- Si(100)-(2×1), with one Cl on each dimer atom, reaction Ge2H6 → GeH2(GeH3)* + H* (opening one of the surface's Si-Si bonds), 1.18 nm² cell: ωB97M-V//r2SCAN+rVV10 (remark: r2SCAN+rVV10 missed its lab check on barriers; a lower path may exist) activation barrier (from the adsorbed state) 2.29 eV, transition-state energy (relative to the separated reactants) 2.00 eV
- SiO2(101) surface in the α-cristobalite phase with a silanol number of 4.9 OH/nm² (single silanols), etch step (*O)3Si(NH2) + HCl(g) → (*O)2SiCl(NH2) + *OH (HCl breaking the Si-O back bond), 1.63 nm² cell: r2SCAN+rVV10 (remark: this method missed its lab check on barriers) activation barrier (from the adsorbed state) 1.47 eV, transition-state energy (relative to the separated reactants) 1.08 eV, reverse barrier 0.08 eV, overall barrier (largest rise from any state to a later one) 1.47 eV
- β-Si3N4(0001) with 6.0 OH and 6.0 NH per nm², reaction O-H* + RuCp2 → O-Ru(C5H5)* + CpH (RuCp2 = bis(cyclopentadienyl)ruthenium), 1.50 nm² cell: optB88-vdW//r2SCAN+rVV10 (remark: r2SCAN+rVV10 missed its lab check on barriers; the slab has a lower form) activation barrier (from the adsorbed state) 1.67 eV, transition-state energy (relative to the separated reactants) 0.91 eV
- amorphous HfO2 with 6.7 OH per nm², reaction OH* + SiMe3(NHSiMe3) → hmds* + H2O (SiMe3(NHSiMe3) = hexamethyldisilazane), 1.19 nm² cell: ωB97M-V//r2SCAN+rVV10 (remark: r2SCAN+rVV10 missed its lab check on barriers; one patch of a glass that a learned potential made) activation barrier (from the adsorbed state) 1.17 eV, transition-state energy (relative to the separated reactants) 0.03 eV